Simulation summary

Crystal & Space group & Case & Method & Remark & Result \\
\hline
AgFe2IO6 & R3 & - & HISS & without LO-TO splitting & ω_max(Γ) 761 1/cm \\
In3GaP2Sb2 & C2 & (100) plane strained biaxially by +2% & DFT (r2SCAN) & - & distance from Ga to its farthest first-shell neighbor 2.680 Å; out-of-plane strain normal to (100) -2.114 % \\